First-principles data

Crystal & Symmetry & Case & Method & Remark & Result \\
\hline
WMo2O8 & P-3m1 & +2% biaxial strain in the (001) plane & r²SCAN+rVV10 & - & density of states within about 0.4 eV of the Fermi level 0.294 states/eV per atom; energy relative to the unstrained cell 5.407 meV/atom; mean in-plane stress, positive in tension 2.648 GPa \\
Ni9Al2Si & P4/mmm & - & LDA & - & density of states within about 0.4 eV of the Fermi level 0.972 states/eV per atom \\
Al8SiCN4S2 & Amm2 & -1.5% uniaxial deformation along [100] & HSE06 & - & density of states within about 0.4 eV of the Fermi level 0.073 states/eV per atom \\
NbTiSe2Te2 & C2/m & - & LDA & - & density of states within about 0.4 eV of the Fermi level 0.737 states/eV per atom \\
MnScGe & Pnma & - & optPBE-vdW & not the ground state & density of states within about 0.4 eV of the Fermi level 0.953 states/eV per atom; spin polarisation near the Fermi level -20.66 %; largest spin moment on one atom 2.473 μB; energy relative to the P-62m structure 30.51 meV/atom \\
CuAg3Br8 & R-3m & at a pressure of 1 GPa & r2SCAN & - & density of states within about 0.4 eV of the Fermi level 0.838 states/eV per atom \\
Sn3Pb3C4Ge2 & Pmm2 & - & HSE06 & - & density of states within about 0.4 eV of the Fermi level 0.096 states/eV per atom \\
SrCa3MgIn3 & R3m & R3m order with 50% unlike pairs & r2SCAN & - & density of states within about 0.4 eV of the Fermi level 0.489 states/eV per atom \\
Nb3TaN4 & P21/m & at a pressure of 6 GPa & PBEsol & - & density of states within about 0.4 eV of the Fermi level 0.390 states/eV per atom \\
Co3Al2Si & P4/mmm & no spin & PBEsol & - & density of states within about 0.4 eV of the Fermi level 0.609 states/eV per atom; energy relative to the ferromagnetic start 10.91 meV per Co atom \\
NbMo2VO8 & P2/m & - & PBEsol & - & density of states within about 0.4 eV of the Fermi level 0.560 states/eV per atom \\
MnCu2SbS4 & Fmm2 & FM configuration & WC & - & density of states within about 0.4 eV of the Fermi level 0.331 states/eV per atom; spin polarisation near the Fermi level 55.58 %; largest spin moment on one atom 3.459 μB \\
CoFeRu4Sc6 & P4/mmm & - & r2SCAN & - & density of states within about 0.4 eV of the Fermi level 0.693 states/eV per atom; spin polarisation near the Fermi level -29.72 %; largest spin moment on one atom 2.825 μB \\
W3VO8 & Pmmm & - & r2SCAN & - & density of states within about 0.4 eV of the Fermi level 0.409 states/eV per atom \\
Zr10CrW & P-1 & -1.6% biaxial strain in the (001) plane & PBEsol & - & density of states within about 0.4 eV of the Fermi level 1.349 states/eV per atom; energy relative to the unstrained cell 5.469 meV/atom; mean in-plane stress, positive in tension -2.645 GPa \\
ZnLi3Ni8Ge4 & I4/mmm & - & LDA & - & density of states within about 0.4 eV of the Fermi level 0.511 states/eV per atom \\